Calculated properties

Compound	Space group	System	Functional	Remark	Result
monoclinic In3SnBi	#12	Ga dopant on an In site (Ga(In)) (next to 3 Bi, 6 In and 3 Sn), on 1 of 18 sublattice sites	SOGGA11	doubtful	density of electronic states g(E) within roughly 0.4 eV on either side of the Fermi level 0.456 states/eV per atom
La2Rh2Au	P4/mbm	neutral La interstitial, 30-atom cell	HSE12s	-	density of electronic states g(E) within roughly 0.4 eV on either side of the Fermi level 0.500 states/eV per atom
BaSrZn2	R3m	La substituting for Ba, 1 in 7	HSE12	-	density of electronic states g(E) within roughly 0.4 eV on either side of the Fermi level 0.745 states/eV per atom
Hf2AlN MAX phase	P63/mmc	neutral N vacancy, 32-atom cell	r²SCAN	-	density of electronic states g(E) within roughly 0.4 eV on either side of the Fermi level 0.430 states/eV per atom
tetragonal LaPd4Ge2	#136	-	GGA-PBEsol	-	density of electronic states g(E) within roughly 0.4 eV on either side of the Fermi level 0.541 states/eV per atom
rhombohedral YZr3Al8	#160	-	HSE	-	density of electronic states g(E) within roughly 0.4 eV on either side of the Fermi level 0.303 states/eV per atom
SrZn3Ga	I4mm	-	GAM	-	density of electronic states g(E) within roughly 0.4 eV on either side of the Fermi level 0.483 states/eV per atom
tetragonal LaCuIrGe2	#119	-	M11-L	-	density of electronic states g(E) within roughly 0.4 eV on either side of the Fermi level 0.631 states/eV per atom
Ba2AgO3	Immm	Cl substituting for O (next to 2 Ag), 1 in 15	HSE03	doubtful: the cells may differ in a second way, such as a distortion that only some of them made, so their differences needn't come from the stated change	density of electronic states g(E) within roughly 0.4 eV on either side of the Fermi level 0.001 states/eV per atom
orthorhombic Fe6CoPd5	#71	-	r²SCAN	-	density of electronic states g(E) within roughly 0.4 eV on either side of the Fermi level 0.681 states/eV per atom; spin polarization ratio near the Fermi energy -65.36 %; highest spin moment of any atom 3.274 Bohr magnetons
orthorhombic YRh2Ga2	#67	Al dopant on a Ga site (Al(Ga)) (4-fold site), on 1 of 12 sublattice sites	r²SCAN	-	density of electronic states g(E) within roughly 0.4 eV on either side of the Fermi level 0.475 states/eV per atom
HfNi2Si2	I4/mmm	Sb substituting for Ni, 1 in 10	GGA-PBEsol	-	density of electronic states g(E) within roughly 0.4 eV on either side of the Fermi level 0.392 states/eV per atom
NaLaFeWO6	P21	Zr substituting for La, 1 in 4	GGA-PBEsol	-	density of electronic states g(E) within roughly 0.4 eV on either side of the Fermi level 0.271 states/eV per atom; spin polarization ratio near the Fermi energy -99.51 %; net spin magnetization integrated over the cell 15 Bohr magnetons; highest spin moment of any atom 3.363 Bohr magnetons
rhombohedral CrSnO2	#166	-	LDA	-	density of electronic states g(E) within roughly 0.4 eV on either side of the Fermi level 0.201 states/eV per atom; spin polarization ratio near the Fermi energy 36.38 %; highest spin moment of any atom 2.827 Bohr magnetons
tetragonal Ca2Au3InGa4	#115	neutral Ca on the Au site (Ca(Au)) (5-fold site), supercell of 30 atoms	vdW-DF	-	density of electronic states g(E) within roughly 0.4 eV on either side of the Fermi level 0.402 states/eV per atom
orthorhombic GeSiC3	#44	-	HSE	doubtful: the average over energy may be far from the value at the Fermi level itself, and can even change the other way	density of electronic states g(E) within roughly 0.4 eV on either side of the Fermi level 0.062 states/eV per atom
orthorhombic TiTaW4	#65	vanadium dopant on a Ti site, on 1 of 6 sublattice sites	GGA-PBEsol	-	density of electronic states g(E) within roughly 0.4 eV on either side of the Fermi level 0.668 states/eV per atom
Ti6Rh7Al16	Fm-3m	Hf substituting for Ti, 1 in 6	HSE12s	-	density of electronic states g(E) within roughly 0.4 eV on either side of the Fermi level 0.414 states/eV per atom
orthorhombic MnCoB2	#26	-	LDA	-	density of electronic states g(E) within roughly 0.4 eV on either side of the Fermi level 0.837 states/eV per atom; spin polarization ratio near the Fermi energy -16.40 %; highest spin moment of any atom 1.390 Bohr magnetons
tetragonal FeRh2S4	#141	Br dopant on a S site (Br(S)), on 1 of 16 sublattice sites	MS-PBEl	doubtful	density of electronic states g(E) within roughly 0.4 eV on either side of the Fermi level 0.450 states/eV per atom; spin polarization ratio near the Fermi energy -5.76 %; net spin magnetization integrated over the cell 3.952 Bohr magnetons; highest spin moment of any atom 2.003 Bohr magnetons
MoIr6Rh	P-6m2	neutral Ir vacancy (site 2 of 2), 24-atom cell	HSE	-	density of electronic states g(E) within roughly 0.4 eV on either side of the Fermi level 0.736 states/eV per atom
triclinic ScNi2Zn10	#2	Co dopant on a Ni site (Co(Ni)), on 1 of 4 sublattice sites	GGA-PBEsol	-	density of electronic states g(E) within roughly 0.4 eV on either side of the Fermi level 0.480 states/eV per atom
cubic ordered Ta0.5Nb0.5W	#216	-	r2SCAN+SOC	-	density of electronic states g(E) within roughly 0.4 eV on either side of the Fermi level 0.704 states/eV per atom
ZrWMo2S8	P-6m2	-	GFN1-xTB (tight binding)	doubtful: the cell's symmetry or starting geometry may have kept it from a lower structure	density of electronic states g(E) within roughly 0.4 eV on either side of the Fermi level 0.194 states/eV per atom